DFT results

Au2RhBa5 (Pbam), V_{Au}^{0} center, 32 atoms/cell | HSE12 | density of states within about 0.4 eV of the Fermi level: 0.544 states/eV per atom
BaPt2Zn2 (I4/mmm), (100) surface, 4.3 Å film | AM05 | density of states within about 0.2 eV of the Fermi level: 0.414 states/eV per atom
Ni2PdS4 (I4_1/amd), Ni_{Pd}^{0} center, relative to the pure elements, supercell of 28 atoms | TPSS (remark: doubtful: it includes the strain energy of another functional's geometry) | formation energy: -0.37 eV
AlIrSc2 (P4/mmm), V_{Al}^{0} center, 32 atoms/cell | DFT-PBEsol | density of states within about 0.4 eV of the Fermi level: 0.549 states/eV per atom
Sc4H11F (Cm), neutral Sc vacancy (next to 11 H), 32-atom cell, from the pure elements | MACE-MPA-0 (machine-learned potential) | formation energy: 4.60 eV
FeAs4 (C2/m), (001) surface, t_film = 4.6 Å | hybrid DFT (HSE06) | theoretical band gap: 0.00 eV
La3CoAl3Si2 (P-62m), (10-10) surface, 18.4 Å film | hybrid DFT (HSE06) | theoretical band gap: 0.00 eV
TiCa2O4 (Fddd), V_{Ti}^{0} center, 28 atoms/cell | hybrid DFT (HSE06) (remark: doubtful: the run may have ended in a false, metastable or unconverged electronic or spin state) | theoretical widest gap near the Fermi level: 1.402 eV | theoretical gap between filled and empty levels: 1.185 eV | net spin moment of the cell: 4 μB | largest spin moment on one atom: 0.987 μB
IrSn2, (311) film, about 8 Å thick, with Pb for the outermost Sn | vdW-DF-cx | work function: 4.37 eV
half-Heusler NiScSb (F-43m), (110) surface, t_film = 12.8 Å | DFT (r2SCAN) | mean distance to the nearest neighbour: 2.565 Å | distance between the film's outermost nuclei: 11.02 Å | shortest distance between two atoms: 2.423 Å
Al3Mg2B10 (P6/mmm), Ga_{Al} center (site 1 of 2), x_Ga = 8.33% | DFT (r2SCAN) | density of states within about 0.4 eV of the Fermi level: 0.097 states/eV per atom
C15 TaV2 (Fd-3m), Sb substituting for Ta, 1 in 8 | DFT (r2SCAN) | density of states within about 0.4 eV of the Fermi level: 1.145 states/eV per atom